Compound; Symmetry; Functional; Result
Ar3Hg; P63/mmc; r2SCAN+D3; calculated smallest direct band-gap energy Eg,dir 3.87 eV
Tl3AsTe3; P1; HSE; calculated electronic band gap 0.75 eV
BiHgCs; P-6m2; r2SCAN+rVV10; V/N 41.9 Å³ per atom
Be2Ni2YC; I4/mmm; r²SCAN; magnetization M 0.00 μ_B/atom